amorphous SiO2 with 4.1 OH per nm², reaction O-H* + RuO4 → O-RuO3(OH)* at a full inhibitor layer of CF3COOH (bound by CF3COOH + OH* → C2O2F3* + H2O; 3.4 per nm²), less one molecule per cell,, 1.45 nm² cell
functional: rev-vdW-DF2//r2SCAN+rVV10
remark: not checked against measurements; one patch of a glass that a learned potential made; the slab has a lower form
energy of the transition state with respect to the separated reactants: 0.92 eV
activation barrier relative to the adsorbed state: 1.29 eV
ΔE‡ shift of the TS level by the inhibitor (inhibited − uninhibited, best site on each): 0.21 eV
E(adsorbed products) − E(separated reactants): 0.79 eV

amorphous MoO$_{3}$ with 4.1 OH/nm² (model of the native oxide on Mo), reaction O-H* + HfCl4 → O-HfCl3* + HCl at a full inhibitor layer of (dimethylamino)trimethylsilane (bound by SiMe3(NMe2) + H* → SiC3H9* + C2H7N; 2.7 per nm²), cell footprint 1.46 nm²
functional: r2SCAN+rVV10
remark: not checked against measurements; a surface atom is drawn up, over an unknown barrier; from a constrained structure, not a true saddle; one patch of a glass that a learned potential made; the products lie above the transition state
energy of the transition state with respect to the separated reactants: -0.45 eV
ΔE‡ shift of the TS level by the inhibitor (inhibited − uninhibited, best site on each): 0.23 eV

pristine Ru(0001), reaction Ru(chd)(CO)3 → Ru(chd)(CO)2* + CO* (Ru(chd)(CO)3 = tricarbonyl(1,3-cyclohexadiene)ruthenium) at a full inhibitor layer of trimethoxy(propyl)silane (bound by Si(nPr)(OMe)3 → SiC6H15O3* + ½ H2; 1.9 per nm²), cell footprint 1.57 nm²
functional: rev-vdW-DF2//r2SCAN+rVV10
remark: not checked against measurements; the inhibitors move aside, over an unknown barrier; the top may be a constrained point on the way into the layer
energy of the transition state with respect to the separated reactants: 0.93 eV
ΔE‡ shift of the TS level by the inhibitor (inhibited − uninhibited, best site on each): 4.37 eV

amorphous Al$_{2}$O$_{3}$ with 7.2 OH/nm², reaction [C4H7O2]* + MoCl5 → Cl* + [C4H7O2]MoCl4* at a full inhibitor layer of butanoic acid (bound by nPrCOOH + OH* → C4H7O2* + H2O; 4.5 per nm²), less one molecule per cell,, cell footprint 1.11 nm²
functional: rev-vdW-DF2//r2SCAN+rVV10
remark: not checked against measurements; an unconfirmed saddle; one patch of a glass that a learned potential made; the reference layer relaxed to a lower form; the slab has a lower form
energy of the transition state with respect to the separated reactants: 0.66 eV
activation barrier relative to the adsorbed state: 1.86 eV

clean (100) surface of TiN, reaction MoOCl4 → MoOCl3* + Cl* at a full inhibitor layer of butanethiol (bound by BuSH → C4H9S* + ½ H2; 5.6 per nm²), cell footprint 1.78 nm²
functional: optB88-vdW//r2SCAN+rVV10
remark: not checked against measurements; from a constrained structure, not a true saddle; its electronic state is in doubt; the inhibitors move aside, over an unknown barrier; the reference layer relaxed to a lower form
energy of the transition state with respect to the separated reactants: 1.42 eV
ΔE‡ shift of the TS level by the inhibitor (inhibited − uninhibited, best site on each): 6.18 eV

amorphous Ta$_{2}$O$_{5}$ with 4.7 OH/nm², reaction O-[C3H9Si]* + MoCl5 → O-MoCl4* + [C3H9Si]Cl at a full inhibitor layer of (dimethylamino)trimethylsilane (bound by SiMe3(NMe2) + H* → SiC3H9* + C2H7N; 3.9 per nm²), less one molecule per cell,, cell footprint 1.27 nm²
functional: rev-vdW-DF2//r2SCAN+rVV10
remark: not checked against measurements; one patch of a glass that a learned potential made; the slab has a lower form
energy of the transition state with respect to the separated reactants: 1.99 eV
activation barrier relative to the adsorbed state: 2.43 eV
E(adsorbed products) − E(separated reactants): 0.36 eV
reaction energy to the fully separated products, referenced to the separated reactants: -0.24 eV

bare W(110), reaction Mo(cht)(CO)3 → C10H7MoO3* + H* (by C-H scission; Mo(cht)(CO)3 = tricarbonyl(cycloheptatriene)molybdenum), 1.13 nm² cell
functional: rev-vdW-DF2//r2SCAN+rVV10
remark: r2SCAN+rVV10 missed its lab check on barriers
energy of the transition state with respect to the separated reactants: -5.25 eV

bare Cu(111), reaction MoO2Br2 → MoO2Br* + Br*, 0.88 nm² cell
functional: RPBE//r2SCAN+rVV10
remark: r2SCAN+rVV10 missed its lab check on barriers; a structure isn't fully relaxed; an unconfirmed saddle
energy of the transition state with respect to the separated reactants: 0.49 eV

monoclinic ZrO$_{2}$(-111) with a bridging hydroxyl coverage of 4.5 OH/nm², reaction O-Zr(NMe2)3* + O3 → O-Zr(NMe2)2(NMeCH2-OOOH)* (oxidant's insertion; following O-H* + Zr(NMe2)4 → O-Zr(NMe2)3* + HNMe2; the grafted Zr is bonded to two O of the surface), cell cross-section 1.33 nm² parallel to the surface
functional: RPBE//r2SCAN+rVV10
remark: not checked against measurements; a higher saddle may lie on the way; a lower path may exist; one determinant describes ozone poorly
E$_{TS}$ − E(separated reactants): -0.11 eV
activation energy of the reverse reaction: 1.42 eV

amorphous Si3N4 with 4.3 NH2 and 4.3 NH per nm², reaction N-H* + MoCl5 → N-MoCl4* + HCl at a full inhibitor layer of benzoic acid (bound by PhCOOH + NH2* → C7H5O2* + NH3; 4.3 per nm²), less one molecule per cell,, 1.16 nm² cell
functional: rev-vdW-DF2//r2SCAN+rVV10
remark: not checked against measurements; its edge-sharing tetrahedra may be unusually reactive; one patch of a glass that a learned potential made; the slab has a lower form
energy of the transition state with respect to the separated reactants: 1.46 eV
activation barrier relative to the adsorbed state: 2.08 eV
ΔE‡ shift of the TS level by the inhibitor (inhibited − uninhibited, best site on each): 2.30 eV
E(adsorbed products) − E(separated reactants): 1.05 eV
reaction energy to the fully separated products, referenced to the separated reactants: 0.18 eV

amorphous HfO2, reaction Hf-O + NH3 → Hf-NH2 + H-O of one molecule with one Hf-O bond, at one 2.25 Å bond picked as typical, with the attacked Hf bonded to 6 O, and the leaving O to 3 Hf at angles of 106° and 140° to the bond
functional: r2SCAN on r2SCAN+rVV10 geometries
remark: barely checked against measurements; a learned potential made the glass; other bonds change too; probably about 0.2 eV too low, to judge by coupled cluster on molecules; the search is unsure in glasses with a metal; the attacked bond doesn't fully break
barrier height ΔE‡ relative to the infinitely separated molecule and glass: 2.79 eV

pristine Mo(110), reaction HfCl4 → HfCl3* + Cl* at a full inhibitor layer of butylphosphonic acid (bound by BuPO3H2 → PC4H10O3* + ½ H2; 5.9 per nm²), cell footprint 1.54 nm²
functional: rev-vdW-DF2//r2SCAN+rVV10
remark: not checked against measurements; a higher saddle may lie on the way; an inhibitor lifts off the surface, over an unknown barrier; includes a rearrangement of the surface; the inhibitors move aside, over an unknown barrier; the top may be a constrained point on the way into the layer
energy of the transition state with respect to the separated reactants: 1.10 eV
ΔE‡ shift of the TS level by the inhibitor (inhibited − uninhibited, best site on each): 3.94 eV

amorphous TiO$_{2}$ with 4.1 OH/nm², reaction O-H* + Hf(NMe2)4 → O-Hf(NMe2)3* + HNMe2 (Hf(NMe2)4 = tetrakis(dimethylamido)hafnium) at a full inhibitor layer of acetic acid (bound by AcOH + OH* → C2H3O2* + H2O; 4.1 per nm²), less one molecule per cell,, cell footprint 1.46 nm²
functional: rev-vdW-DF2//r2SCAN+rVV10
remark: not checked against measurements; from a constrained structure, not a true saddle; one patch of a glass that a learned potential made
energy of the transition state with respect to the separated reactants: -1.08 eV
ΔE‡ shift of the TS level by the inhibitor (inhibited − uninhibited, best site on each): 0.69 eV